Calculated properties

At the r²SCAN level, La3O6Sc (R-3) shows a r2SCAN high-frequency relative permittivity of 4.10.
According to HSE06, with r2SCAN's spin-orbit correction, AsMgPSi (Cc) (light: lamp, lifetime: 1, gap: HSE06, bands: semilocal) has a computed band-gap energy (E_g) in the PV cell of 1.81 eV.